DFT results

When a loss peak (mostly the O-H stretch of weakly hydrogen-bonded OH bonded to Si; the higher in wavenumber of 2 such) in the infrared difference spectrum (after less before, reacting groups only, field normal to the surface, 20 cm-1 line width) of the step Hf-O-H* + HfCl4 → Hf-O-HfCl3* + HCl (earlier: HfCl4 binds at O-H and loses Cl as HCl, then H2O replaces the grafted group's Cl with OH, releasing HCl (three times)) on hydroxylated (101) face of α-cristobalite SiO2 with 4.9 OH nm⁻² present as single silanols (1.6 nm² surface cell) is calculated with r2SCAN+rVV10 (remark: not checked against measurements; the product may have lower forms), the infrared intensity lost (per cell, as that of one line of the same height) is 4.5 km/mol.